Cu2BeO3 [No. 115] by r²SCAN+U => crystal density 5.59 g/cm3, energy above the convex hull of competing phases 792 meV/atom
Sc3NbFe6Al2 [No. 8] by DFT-PBEsol => shear elastic modulus 72 GPa, Young's modulus 187 GPa